DFT results

| formula | space group | system | method | computed band gap [eV] | measured |
|---|---|---|---|---|---|
| NbWSi2C4 | No. 156 | (11-20) surface plane, d_slab = 4.7 Å | r2SCAN | 0.00 | - |
| Sc4GaAlN2 | No. 187 | (11-20) surface plane, d_slab = 8.0 Å | HSE06 | 0.00 | - |
| Sr2In2Al | No. 12 | - | HSE06 | 0.00 | - |
| TaCo4Al5 | No. 123 | (101) surface plane, d_slab = 5.6 Å | PBEsol | 0.00 | - |
| PrAlH6 | No. 166 | (11-20) surface plane, d_slab = 6.3 Å | HSE06 | 3.38 | - |
| Hf2WTiO8 | No. 35 | (100) surface plane, d_slab = 10.0 Å | r2SCAN | 0.00 | - |
| ZrTiC2 | No. 166 | - | HSE12 | 0.00 | - |
| Ba2SrSn2Sb4 | No. 12 | (010) surface plane, d_slab = 5.3 Å | LDA | 0.16 | - |
| LiYCu2P2 | - | thin film exposing the (10-10) face, around 14 angstroms thick, outermost copper swapped out for gold | rMS-RPBEl | 0.00 | - |
| RbAlSe2 | No. 40 | - | r2SCAN | 3.15 | - |
| Ca3Ga4Si2 | - | (110) film, about 8 Å thick (on the ordered crystal's own axes) | LDA | 0.00 | - |
| Ni3Fe | No. 129 | - | PBEsol+DMFT | 0.00 | - |
| YScAu2Ge2 | P3m1 | (11-20) surface, 8.7 Å film | HSE06 | 0.22 | - |
| LaHfRh2 | P4/mmm | (110) surface, 4.6 Å film | HSEsol | 0.00 | - |
| MgCe | Pm-3m | - | HISS | 0.00 | band gap = 0 eV (CsCl type, a metal, no gap) |
| Ag2GaAl6 | C2/m | (100) surface, 12.7 Å film | HSE06 | 0.00 | - |
| CaAuAs | - | thin film exposing the (11-20) face, thickness ≈ 11 Å, indices referred to the ordered cell, Sb substituted for the outermost As | HSE06 | 0.00 | - |
| Ca4PdAg | No. 124 | - | HISS | 0.00 | - |
| PdAu4Ag3 | No. 139 | - | HSE06 | 0.00 | - |
| LaHfAu2Ga2 | No. 187 | - | HSE12s | 0.00 | - |
| CsNaHgTe2 | No. 119 | - | GW (G0W0@r2SCAN) | 1.36 | - |
| LaYInGa | No. 216 | (110) surface plane, d_slab = 10.5 Å | HSE06 | 0.00 | - |
| ZrNiSi | I4/mmm | - | PBEsol+DMFT | 0.00 | - |
| Ta4Nb3 | No. 166 | (0001) surface plane, d_slab = 19.8 Å | LDA | 0.00 | - |
| Ca4Cd3Ag | No. 229 | - | HISS | 0.00 | - |
| ZnGa4As4S | No. 160 | (11-20) surface plane, d_slab = 6.0 Å | HISS+SOC | 1.25 | - |
| LaRh2NiGa4 | No. 166 | (10-10) surface plane, d_slab = 3.6 Å | HSE06 | 0.00 | - |
| AuCu2Zn | No. 22 | - | r2SCAN+SOC | 0.00 | - |
| Sr2SnS3 | C2/c | (001) surface, 15.9 Å film | HSEsol | 2.48 | - |
| B2PAs | No. 122 | (110) surface plane, d_slab = 9.8 Å | HSE06 | 1.21 | - |
| Mg3La4Ge | No. 123 | (110) surface plane, d_slab = 11.1 Å | HSE06 | 0.00 | - |
| NdTeCl | - | thin film exposing the (001) face, ≈8-Å-thick layer | HSE06 | 1.80 | - |